Computed values

| compound | space group | method | remark | formation energy from the elements [eV/atom] |
|---|---|---|---|---|
| In₂SeS | P2/m | revTPSS | doubtful: it includes the strain energy of another functional's geometry | -0.5 |
| InAl₄P₄As | R3m | BEEF-vdW | - | -0.5 |
| InGa₃Al₂Sb₆ | C222 | optB88-vdW | doubtful: it includes the strain energy of another functional's geometry | -0.2 |
| Mo₂B₃ | Imm2 | hybrid DFT (HSE06) | - | -0.4 |
| In₃GaAs₂Sb₂ | C2/m | PET-OMat-S (machine-learned potential) | - | 0.0 |
| CaGeSeO₆ | P312 | r2SCAN+rVV10 | - | -1.8 |
| K₃Br₂Cl | Cmcm | DFT (r2SCAN) | - | -2.1 |
| LaAgPt₂In₂ | Cccm | DFT (PBEsol) | - | -0.5 |
| CoSnSi | F-43m | hybrid DFT (HSE06) | doubtful: it includes the strain energy of another functional's geometry | 0.1 |
| Y₃AgAu₂Cu₃In₃ | Imm2 | SOGGA | - | -0.5 |
| Mn₃AgAs | P4̄m2 | DFT (r2SCAN) | - | 0.1 |
| AgCd₂AlSe₄ | I4̄2m | PET-OMAD-S (machine-learned potential) | - | -0.6 |